First-principles data

r²SCAN gives K$_{3}$BP$_{2}$(110) surface (C2/c, No. 15) (12.3 Å film) an ionization potential of 2.93 eV.
r²SCAN gives Zn$_{2}$Cs$_{2}$STe$_{2}$(010) surface (C2/m, No. 12) (11.0 Å film) an ionization potential of 4.57 eV.
GGA-PBEsol predicts that OsSc$_{4}$Cl$_{4}$(110) surface (C2/c, No. 15) (15.9 Å film) has an ionization potential of 3.45 eV.
r2SCAN+rVV10 predicts that the (010) surface of Cd3ZnTe4 (Pmc21) (15.6 Å film) has an ionization potential of 5.46 eV.
GGA-PBEsol gives Li$_{2}$KSbSe$_{4}$(100) surface (I$\bar{4}$2m, No. 121) (10.5 Å film) an ionization potential of 5.82 eV.
PBEsol+D4 gives the (11-20) surface of Mg2SeTe (R-3m) (10.0 Å film) an ionization potential of 4.63 eV.
HSE gives the (11-20) surface of LiVSe2 (R3m) (13.4 Å film) an ionization potential of 5.12 eV.
HSEsol predicts that MgRb$_{2}$Cl$_{2}$Br$_{2}$(001) surface (I4/mmm, No. 139) (8.4 Å film) has an ionization potential of 6.88 eV.